Calculated properties

Cs3Sb7 (R-3)
functional: hybrid DFT (HSE06)
calculated energy gap: 1.42 eV

BaSiB2O6 (P212121)
functional: DFT (r2SCAN)
calculated energy gap: 5.67 eV

HgAuI3 (I4122)
functional: DFT (PBE)
calculated energy gap: 2.18 eV

IrAsP (P21/c)
functional: DFT (r2SCAN)
calculated energy gap: 0.93 eV

V6Ge2B (P-62m)
functional: DFT (r2SCAN)
calculated energy gap: 0.00 eV

Rb2LiAs7 (R3)
functional: HSEsol
calculated energy gap: 1.86 eV

gamma′-GaSe (R-3m)
functional: HSE06+D3
calculated energy gap: 1.67 eV
experimental value: GaSe (ε): band gap 2.0 eV (298 K, direct)

m-HfO2
functional: DFT (PBEsol)
calculated energy gap: 3.97 eV
experimental value: band gap 5.7 eV (monoclinic)

Gd3ScO6 (R-3)
functional: DFT (r2SCAN)
calculated energy gap: 4.60 eV

TlBa2O3Br (P-6m2)
functional: DFT (r2SCAN)
calculated energy gap: 1.83 eV

Rb2MgBr4 (I4/mmm)
functional: DFT (r2SCAN)
calculated energy gap: 4.51 eV

Ca2AgZn (Fm-3m)
functional: DFT (r2SCAN)
calculated energy gap: 0.00 eV

Ba2LaNbO6 (R-3)
functional: DFT (r2SCAN)
calculated energy gap: 3.69 eV

K4Fe3Cl12 (I4/mmm)
functional: r2SCAN+U+rVV10
calculated energy gap: 1.32 eV

KCr5O2N4 (P-3m1)
functional: DFT (r2SCAN)
calculated energy gap: 1.10 eV

CoSBr (F-43m)
functional: r2SCAN+rVV10
calculated energy gap: 1.01 eV